Calculations on Sb at the N position ($\mathrm{Sb_{N}}$) in gallium nitride (energetically preferred configuration in each charge state) with DFT-HSE06 (remark: the spin is unsure; it may have changed its form; not checked against measurements) yield a formation energy at +2% (001) biaxial strain relative to the unstrained crystal, charge state +2, Fermi level at the valence band maximum of -794 meV.

Calculations on a recoiling Al atom in alumina (corundum lattice, 190-atom box at 0 K, 88.7 eV transferred to an atom with 6 bonds to O, knock-on direction roughly 3° from [10-10], 37° from heading straight at a bonded atom, Al atom 2.7 Å ahead lying 0.6 Å off the initial line of flight, single simulation) with r2SCAN molecular dynamics yield a time to peak potential energy of 55.1 fs, a distance of the primary knock-on atom (PKA) from its initial position when the potential energy is highest of 2.99 angstrom, a minimum Al–Al distance reached in the cell of 1.17 angstrom, a shortest Al-O interatomic distance in the supercell during the trajectory of 1.19 angstrom and a minimum O–O distance reached in the cell of 1.68 angstrom.

Calculations on Y-doped wurtzite GaN with Y on 8.33% of cation sites (stress-free, Ga$_{44}$Y$_{4}$N$_{48}$ SQS supercell, one configuration, monodomain) with DFT (LDA) (remark: the same calculation in r2SCAN+rVV10 missed its lab check) yield a piezoelectric charge constant d33 of 5.2 pm/V, a piezoelectric charge constant d31 of -2.4 pm/V, a piezoelectric charge constant d15 of -3.9 pm/V and a film piezoelectric modulus d33,f under substrate clamping, along c of 3.52 pm/V.

Calculations on the bimolecular gas-phase abstraction step H + ReCl$_{5}$ → ReCl$_{4}$ + HCl with transition-state theory with Eckart tunneling on PW6B95-D3(BJ)//ωB97X-D3(BJ) (remark: not checked against measurements; strong spin-orbit coupling is left out) yield a log10(k$_{∞}$/cm³ molecule⁻¹ s⁻¹) at 100 °C of -11.4, a log10(k$_{∞}$/cm³ molecule⁻¹ s⁻¹) at 200 °C of -11.3, a log10(k$_{∞}$/cm³ molecule⁻¹ s⁻¹) at 300 °C of -11.1 and a log10(k$_{∞}$/cm³ molecule⁻¹ s⁻¹) at 400 °C of -11.0.